Calculated properties

BaMnF5 (space group P212121) / r2SCAN+U / pressure coefficient dω/dp of the highest optical phonon 5.2 cm-1/GPa / Grueneisen coefficient of the highest-lying vibrational mode 0.36 / minimum of −∂ln ωi/∂ln V over modes with ωi ≥ 50 cm-1 -0.8 / modulus of volume elasticity 44 GPa